monoclinic ZrO2 (P21/c), F on O's site next to interstitial H, charge +1, spin 1/2, on the O site with 3 Zr at a mean 2.09 Å, about C1 symmetry, nucleus: Zr with 7 O at 2.05 to 2.25 Å, 3.34 Å from the atom with the most spin; PBEsol on HSE06 geometries (remark: not checked against measurements; this charge is never the stable one); quadrupole coupling eQVzz/h of ⁹¹Zr: -30.8 MHz
HfZrO4 (Pc), F on O's site, polar orthorhombic phase, Hf and Zr in alternate (001) planes, charge 0, spin 1/2, on the O site with 1 Hf and 2 Zr at a mean 2.11 Å, about C1 symmetry, nucleus: Zr with 7 O at 2.07 to 2.22 Å, 3.33 Å from the atom with the most spin; r2SCAN on HSE06 geometries (remark: not checked against measurements); quadrupole coupling eQVzz/h of ⁹¹Zr: 13.6 MHz